DFT results

Au<sub>3</sub>BiSe<sub>4</sub> [I-42m, #121] by r2SCAN -> density 8.361 g/cm³, mean distance to the nearest neighbour 2.595 Å, lattice constant a 6.078 Å, lattice constant c 12.00 Å, mean distance from Au to its 4 nearest neighbours 2.569 Å
Mo<sub>2</sub>AsP [Imm2, #44] by r2SCAN -> density 8.069 g/cm³, mean distance to the nearest neighbour 2.480 Å, lattice constant a 3.269 Å, lattice constant b 3.272 Å, lattice constant c 11.46 Å, mean distance from the Mo site to its 6 nearest neighbours 2.507 Å
NaSr<sub>2</sub>InI<sub>2</sub>Br<sub>4</sub> [P1, #1], at p = 2 GPa by r2SCAN -> density 4.404 g/cm³, mean distance to the nearest neighbour 2.951 Å, shortest distance from Br to its first shell of neighbours 2.810 Å, longest distance from Br to its first shell of neighbours 3.616 Å, change in volume -15.39 %
LiBS<sub>2</sub> [I-42d, #122] by r2SCAN -> density 2.302 g/cm³, mean distance to the nearest neighbour 2.059 Å, lattice constant a 5.365 Å, lattice constant c 8.207 Å, mean distance from the Li site to its 4 nearest neighbours 2.417 Å
CaSiO<sub>3</sub> [P2<sub>1</sub>2<sub>1</sub>2<sub>1</sub>, #19] by r2SCAN -> density 2.862 g/cm³, mean distance to the nearest neighbour 1.738 Å, lattice constant a 4.307 Å, lattice constant b 5.354 Å, lattice constant c 11.69 Å, mean distance from the Ca site to its 7 nearest neighbours 2.542 Å [measured: CaSiO3 (wollastonite, triclinic, P-1): density 2.905 g/cm³]
SiGeO4 [P2221], 2 + 2 superlattice by r2SCAN -> density 2.970 g/cm³, mean distance to the nearest neighbour 1.661 Å, lattice constant a 4.970 Å, lattice constant b 7.521 Å, lattice constant c 4.927 Å, mean distance from Si to its 4 nearest neighbours 1.622 Å
BeAg2SnTe4 [I-4] by r2SCAN -> density 5.844 g/cm³, mean distance to the nearest neighbour 2.584 Å, lattice constant a 6.347 Å, lattice constant c 12.05 Å, mean distance from Ag to its 4 nearest neighbours 2.793 Å
Na2BaSrBi2 [P-4m2] by HSE06 -> density 4.646 g/cm³, mean distance to the nearest neighbour 3.405 Å, lattice constant a 5.584 Å, lattice constant c 7.896 Å, mean distance from the Bi site to its 8 nearest neighbours 3.420 Å